Computed values

As on Se's site in TeSe5 (C2) (site 2b at 0 0.95 0.5) was studied in DD-RSH-CAM, where its (+1/-1) CTL above the VBM equals 0.54 eV and its (+1/-1) CTL below the CBM equals 0.81 eV.
A Ge substitutional on Si (Ge_{Si}) in cubic FeRuSiTi (F4̄3m, no. 216) (at the allowed chemical potentials that minimize its formation energy) was studied in r2SCAN with HSE06 band edges, where its ΔEf(q = 0) with the Fermi energy at the VBM equals 0.35 eV.
Ir at infinite dilution in cubic LuNaO₈Pd₆ (Pm3̄, no. 200) was studied in r2SCAN (remark: it replaces Pd; with a chemical potential of -0.17 eV for the replaced atom), where its enthalpy of solution from the pure element equals 0.57 eV.
Within r2SCAN with HSE06 band edges, antisite S on the B sublattice (S_{B}) in orthorhombic B₄CaS₇ (Pmn2₁, no. 31) (Wyck. 4b, frac. coords. 0.12 0.67 0.37) (remark: further charges may be stable) is found to have an acceptor ionization energy (0/-1) of 1.65 eV, a (0/-1) CTL below the CBM of 2.13 eV, a (-1/-3) CTL above the VBM of 2.96 eV and a (-1/-3) CTL below the CBM of 0.81 eV.
The (010) facet of orthorhombic Cd₃Se₄TeZn₂ (Imm2, no. 44) (terminated by CdTe over CdSe, from the bulk band edges) was studied in HSE06, where its E_vac − E_VBM equals 5.48 eV.
The (100) facet of tetragonal Ni₁₂P₅ (terminated by P over Ni) was studied in r2SCAN, where its work function Φ equals 4.93 eV.
Within r2SCAN+rVV10 with HSE06 band edges, interstitial Nb in sulvanite Cu3NbTe4 (P-43m) is found to have a (+2/+1) CTL above the VBM of 0.35 eV, a (+2/+1) CTL below the CBM of 1.17 eV, a (+1/0) CTL above the VBM of 1.03 eV, a donor ionization energy (+1/0) of 0.49 eV, an acceptor ionization energy (0/-1) of 1.33 eV and a (0/-1) CTL below the CBM of 0.19 eV.
Within r2SCAN+rVV10 with HSE06 band edges, an Al substitutional on Zn (Al_{Zn}) in cubic Cd₃Se₄Zn (P4̄3m, no. 215) (at the allowed chemical potentials that minimize its formation energy) is found to have a defect formation enthalpy with the Fermi energy at midgap of -0.60 eV.
Within HSE06, the (100) surface of tetragonal TlS (I4/mcm) (ending in S over 2 Tl, from the bulk band edges) is found to have an electron affinity of 4.70 eV.
As on Si's site next to Se on Si's site in diamond cubic Si (Fd-3m) was studied in HSE06, where its magnetic moment (q = +1) equals 0 μB and its magnetic moment (q = 0) equals 1 μB.
The (010) surface of Ag2GeSeS2 (Cmc21) (ending in Ag2Se over Ge) was studied in r2SCAN, where its scalar surface stress ½ Tr f (positive if tensile) equals 0.0 N/m.
Ni on Y's site in LaY7O12 (C2/c) (site 8f at 0.22 0.25 0.72) was studied in r2SCAN with HSE06 band edges, where its E_ZPL (electron capture, initial charge 0) equals 3.67 eV, its relaxation energy for electron capture in charge state 0 equals 1.27 eV, its average phonon energy for electron capture in charge state 0 equals 63 meV, its lower bound on the Huang–Rhys factor S for electron capture in charge state 0 equals 20.0, its configuration-coordinate crossing-point barrier for electron capture by the 0 charge state equals 1.15 eV and its PL peak position for radiative electron capture by the 0 charge state equals 2.41 eV.